First-principles data

Formula  System  Functional  Remark  Core-level Zn 2p3/2 binding energy (from the vacuum level of the adsorbate-free surface, calibrated to one measured line) [eV]
pristine surface of amorphous InGaZnO₄  surface Zn atom (bonded to 3 O, and to O of the adsorbate; 1.5 Å below the adsorbate-free surface's top heavy atom) beside intact adsorbed AlMe2(OiPr), adsorbed at a surface density of 0.86 × 10¹⁴ per cm²  HSE06 ΔSCF on r2SCAN+rVV10 geometries  its lab check passed, but had no case like this; one small patch, and a learned potential made the glass; its calibration, in a metal, may not carry over  1027.38
hydroxylated w-ZnO(0001) with a bridging OH coverage of 5.6 nm⁻²  surface Zn atom (bonded to 4 O; 1.3 Å below the adsorbate-free surface's top heavy atom; one of 3 alike) beside the adsorbed product of the step O-ZnEt* + O3 → O-Zn(CH2CH2-OOOH)* (earlier: ZnEt2 binds at O-H and loses Et as C2H6), adsorbed at a surface density of 0.92 × 10¹⁴ per cm²  r2SCAN ΔSCF on r2SCAN+rVV10 geometries  its lab check passed, but had no case like this; the slab has an unscreened polarization field; the slab's own field lowers the top's lines by roughly 0.2 eV against the substrate's; its calibration, in a metal, may not carry over; the product may have lower forms  1024.39